Calculated properties

Within HSE06 on r2SCAN geometries, an O atom (bonded to 2 In and 2 Zn at 1.99 to 2.20 Å) in low-density a-InGaZnO<sub>4</sub> (ρ = 4.75 g/cm³) (quenched structure 5, no defects) (remark: such values missed their lab check; a learned potential made the glass) is found to have an electric quadrupole coupling constant C_Q of the O-17 nucleus of -2.67 MHz.
Within HSE06-D3(BJ)//r2SCAN+rVV10, the reaction O-SiHCl2* + H2O + H2O → O-SiHCl(OH)* + HCl + H2O (co-reactant's ligand exchange; following O-H* + SiHCl3 → O-SiHCl2* + HCl; the grafted Si is bonded to one O of the surface) on α-cristobalite SiO2(101) with 4.9 single silanols per nm² (1.63 nm² cell) (remark: r2SCAN+rVV10 missed its lab check on barriers; a higher saddle may lie on the way) is found to have an activation energy from the adsorbed state of 0.64 eV, a relative energy of the transition state (zero = separated reactants) of -0.61 eV, a reverse activation barrier measured from the adsorbed final state of 0.52 eV and a maximum uphill energy along the full pathway through desorption, from any state to any later one of 0.96 eV.